DFT results

* Ti6ON in P-31c: PBEsol+DMFT at 600 K with a fixed double counting magnetic-ion contribution to the states at the poorer edge of the DMFT gap (0 if there is no gap or a wide band sets it) 0.00 %
* shandite-type Tl2Pd3S2: PBEsol+DMFT at 600 K with a fixed double counting magnetic-ion contribution to the states at the poorer edge of the DMFT gap (0 if there is no gap or a wide band sets it) 0.00 %
* VTi2O4 in Fdd2: r2SCAN+DMFT at 600 K magnetic-ion contribution to the states at the poorer edge of the DMFT gap (0 if there is no gap or a wide band sets it) 0.00 %
* Fe7Mo6 in R-3m, j: 1.0, double counting: fixed, kelvin: 600: r2SCAN+DMFT at 600 K with J = 1 eV and a fixed double counting magnetic-ion contribution to the states at the poorer edge of the DMFT gap (0 if there is no gap or a wide band sets it) 0.00 %